outward diffusion of B at the Al-terminated RuAl(100) surface, 1.4 B atoms/nm², from its most stable site up to 2.15 Å deep to that on the surface
functional: rev-vdW-DF2 + harmonic transition-state theory
remark: not checked against measurements; metastable, as a structure with a displaced host atom lies lower
log10 of the rate constant in s⁻¹ (200 °C): 2.7
log10 of the rate constant in s⁻¹ (300 °C): 4.5
log10 of the rate constant in s⁻¹ (400 °C): 5.8

Si-O bond breaking by H3PO4 in the water-solvated Si(CH3)(OH)2-OH cluster model of a low-permittivity organosilicate, 3 further explicit waters, etchant at 1 mol/L, associative path
functional: ωB97M-V/SMD//B3LYP-D4
remark: this method missed its lab check
electronic energy of the reactant complex relative to the separated reactants: -54.3 kJ/mol
electronic energy of the first transition state relative to the separated reactants (Si-O forms and H transfer): 8.7 kJ/mol
electronic energy of the first intermediate relative to the separated reactants (adduct): -17.3 kJ/mol
electronic energy of the second intermediate relative to the separated reactants (adduct): -15.1 kJ/mol
electronic energy of the second transition state relative to the separated reactants (Si-O breaks): -10.9 kJ/mol
electronic energy of the product complex relative to the separated reactants: -63.4 kJ/mol

pair of neutral Ti and Hf atoms in vacuum, lowest electronic state found, relative to the separate atoms
functional: scalar-relativistic ωB97M-V
remark: not checked against measurements; lacks spin-orbit coupling, which matters here
interaction energy (1 Å apart): 129.9 eV
interaction energy (1.1 Å apart): 80.95 eV
interaction energy (1.2 Å apart): 50.46 eV
interaction energy (1.3 Å apart): 30.83 eV
interaction energy (1.4 Å apart): 18.37 eV
interaction energy (1.5 Å apart): 10.57 eV

Ni5Al3 in Cmmm, random distribution of aluminum vacancies, 6.2 per 100 lattice sites, or 17% of the Al sites
functional: DFT (PBEsol)
density of states at the Fermi level: 0.38 states/(eV atom)

gas-phase reaction [AlMe2(SH)]2 → 2 AlMe2(SH)
functional: a collision-limit estimate on CCSD(T)//PBE0-D3(BJ)
remark: not checked against measurements
log10 of an upper bound on the high-pressure rate constant in s⁻¹ (200 °C): 3.5
log10 of an upper bound on the high-pressure rate constant in s⁻¹ (300 °C): 6.3
log10 of an upper bound on the high-pressure rate constant in s⁻¹ (400 °C): 8.3

surface reaction Al(N(CH3)2)2F(ads) → Al(N(CH3)2)2(ads) + F(ads) on aluminum-terminated γ-TiAl(110)
functional: r2SCAN+rVV10//rev-vdW-DF2
remark: this method puts whole depositions too far uphill; the slab's lower magnetic state isn't used
reaction energy (each species adsorbed separately): 0.60 eV

beta-Si3N4 in P6_3/m, As_N, on the N site with 3 Si neighbours at a mean 1.74 Å, net spin 1 μB at charge -1 and 0 μB at charge -2, in a metastable form at charge -1
functional: DD-r2SCAN
remark: one charge is never the lowest (negative U); such barriers missed their lab check, and real ones can be far lower
classical capture barrier from the configuration-coordinate curves (electron capture at charge -1): 0.57 eV
Marcus capture barrier (electron capture at charge -1): 0.71 eV

pair of neutral Mg and Nb atoms in vacuum, lowest electronic state found
functional: scalar-relativistic r2SCAN
highest occupied orbital energy (1.8 Å apart): -3.66 eV
highest occupied orbital energy (2 Å apart): -3.37 eV
highest occupied orbital energy (2.2 Å apart): -3.20 eV
highest occupied orbital energy (2.4 Å apart): -3.11 eV
highest occupied orbital energy (2.6 Å apart): -3.09 eV

gas-phase reaction PdCl → Pd + Cl
functional: PBE0-D3(BJ)
remark: not checked against measurements
bond dissociation enthalpy at 298 K: 290.0 kJ/mol
reaction entropy at 298 K and 1 bar: 81 J/(mol K)

wurtzite CdS, Sn_S
functional: HSE06 hybrid DFT
transition level above valence band (0/-1): 1.92 eV
transition level below conduction band (0/-1): 0.31 eV

amorphous Al2O3 with 7.2 OH/nm², bis(tert-butylimido)bis(dimethylamido)molybdenum adsorbed on a full inhibitor layer of ethanol (bound by EtOH + OH* → C2H5O* + H2O; 5.4 per nm²), less one molecule per cell,, 1.11 nm² cell, gas at 10 Pa
functional: transition-state theory on HSE06-D3(BJ)//r2SCAN+rVV10
remark: not checked against measurements; crowded by its periodic images; one patch of a glass that a learned potential made; the slab has a lower form; with estimated vibrations
log10 of the equilibrium fractional coverage by the intact molecule, ignoring reactions (250 °C): -6.0

the gas-phase dissociative ionization e⁻ + CH2SiH3 → SiH2CH2⁺ + H + 2 e⁻, parent molecule: silylmethyl radical
functional: PBE0-D3(BJ)//ωB97X-D3(BJ)
remark: not checked against measurements
thermochemical threshold energy at 0 K: 11.01 eV

first transition state in the aqueous cleavage of the Si-Si bond of SiF-Si under the dimer of a nine-atom cage cut from Si(100) and capped with H (a cluster model of silicon) by F⁻, 3 further explicit waters, etchant at 1 mol/L, associative path; at this point: Si-F forms
functional: ωB97M-V/SMD//B3LYP-D4
Si-Si Wiberg bond order (bond to the leaving group): 0.87
intrinsic atomic orbital charge on the central Si: 0.72 e
intrinsic atomic orbital charge on the leaving Si: 0.12 e
Si-F Wiberg bond order (forming bond): 0.20

the aqueous reaction HOOCCOOH + In(OH)2(OGa(OH)2(H2O))(H2O) → Ga(OH)2(OC(O)(C(O)(OH)))(H2O) + In(OH)3(H2O), undissociated molecules at 1 mol/L in pure water, no explicit solvent
functional: LC-ωPBE-D3(BJ)/SMD//B3LYP-D4
remark: checked against only a few measurements
Gibbs energy of reaction at 25 °C: 9.8 kJ/mol

amorphous In-Zn oxide (In:Zn = 2:1), O atom (neighbours Zn at 1.96 Å (which has 4 O), In at 2.08 Å (5 O), In at 2.11 Å (5 O); 2.92 Å from the defect) at an O vacancy (charge +1; the missing O was bonded to 3 In; nearest metals In at 1.5 Å, In at 1.9 Å, In at 3.4 Å, Zn at 3.5 Å and In at 3.5 Å)
functional: r2SCAN meta-GGA
remark: a learned potential made the glass; it may ionize in a larger cell; this form is never the stable one in HSE06
net s spin on the atom (in its PAW sphere): 0.002 electrons
net p spin on the atom (in its PAW sphere): 0.033 electrons

wurtzite AlN alloyed with Y at 16.7% of the cation sites, (0001) film at -3% biaxial strain, one quasi-random Al40Y8N48 cell
functional: r2SCAN+rVV10
effective coordination number of Al: 4.0
mean bond length of Al: 1.882 Å
effective coordination number of Y: 4.0
mean bond length of Y: 2.181 Å
effective coordination number of N: 3.6
mean bond length of N: 1.898 Å

Ru(0001) bearing 4.0 terrace F per nm², etch step *RuF + *F → RuF2(g) (the Ru is an adatom, and takes F from the terrace), 1.01 nm² cell
functional: RPBE//r2SCAN+rVV10
remark: not checked against measurements; the open-shell product is less sure
overall barrier (largest rise from any state to a later one, desorption included): 3.10 eV

the reaction Mo((CH3)3CN)2Cl2(g) → Mo(s) + 2 CH3C(CH2)CH3(g) + Cl2(g) + H2(g) + N2(g)
functional: ωB97M-V with measured sublimation enthalpies
remark: this method missed its lab check
reaction enthalpy at 298 K: 2.74 eV

gas-phase reaction Mg(EtCp)2 + NH3 → Mg(EtCp)(NH2) + EtCpH
functional: ωB97M-V//PBE0-D3(BJ)
remark: not checked against measurements
reaction enthalpy at 298 K: 94.5 kJ/mol
Gibbs energy of reaction at 298 K and 1 bar: 75 kJ/mol
Gibbs energy of reaction at 500 K and 1 bar: 62 kJ/mol
Gibbs energy of reaction at 700 K and 1 bar: 48 kJ/mol

clean CoSi2(111) terminated by a Si-Co-Si trilayer, H2 adsorbed, 1.10 nm² cell, gas at 10 Pa
functional: transition-state theory on r2SCAN+rVV10
remark: not checked against measurements
log10 of the equilibrium fractional coverage by the intact molecule, ignoring reactions (250 °C): -6.2

hydroxylated monoclinic HfO2(-111), with 2.3 terminal OH and 2.3 bridging OH per nm², O atom (in C2H3O2; bonded to C, and to Hf of the surface; one of 2 alike) of reacted acetic acid (split into C2H3O2 (on Hf) and H (on O)), coverage 0.76 per nm²
functional: PBEsol ΔSCF on r2SCAN+rVV10 geometries
remark: not checked against measurements; other products may be lower
core-level O 1s binding-energy shift (relative to O bonded to C in gaseous AcOH): -1.02 eV

gas-phase dissociation GaMe2I → GaMe2 + I
functional: ωB97M-V//ωB97X-D3(BJ)
remark: not checked against measurements
bond dissociation energy at 0 K: 3.35 eV

pair of neutral Se and Te atoms in vacuum, lowest electronic state found, relative to the separate atoms
functional: scalar-relativistic MP2
remark: not checked against measurements
interaction energy (1.3 Å apart): 58.62 eV
interaction energy (1.4 Å apart): 38.28 eV
interaction energy (1.5 Å apart): 24.22 eV
interaction energy (1.6 Å apart): 14.52 eV
interaction energy (1.8 Å apart): 3.438 eV
interaction energy (2 Å apart): -1.315 eV

Cl/InP(110) with 10.9 Cl atoms nm⁻² adsorbed on the originally clean surface, 1.47 nm² cell
functional: r2SCAN+rVV10
remark: a rebuilt layer, which a real surface needn't reach
mean Bader charge before the modification (lifted surface P bonded to 2 Cl of the added atoms): -0.82 e
mean Bader charge after the modification (lifted surface P bonded to 2 Cl of the added atoms): 1.03 e